First-principles data

crystal	space group	method	basal-plane resistivity due to electron-phonon scattering at 300 K [μΩ-cm]	ρc (phonon-limited, 300 K) [μΩ-cm]	λep	electron mean free path at 300 K [nm]
IrCu₃	I4/mmm, tetragonal	r2SCAN	16.74	32.01	0.208	8.049
Sc₃CuNi₂	P4/mmm, tetragonal	r2SCAN	11.88	17.33	0.350	6.490